DFT results

- amorphous InGaZnO4 of low density (5.24 g/cm³), O atom (bonded to 1 In, 1 Ga and 1 Zn at 1.82 to 2.05 Å) (the lower in coupling of 2 such), defect-free, quenched sample 5: r2SCAN with semicore states (remark: such values missed their lab check; a learned potential made the glass; the sign means little, as η is near 1) ¹⁷O QCC (C_Q) -4.18 MHz